DFT results

DFT (r2SCAN) predicts that Sc$_{2}$TaN$_{3}$ (102) (#62) has a surface energy of 1.8 J/m².

DFT (r2SCAN) gives beta-ZnC$_{2}$O$_{4}$ (010) a surface energy of 0.2 J/m².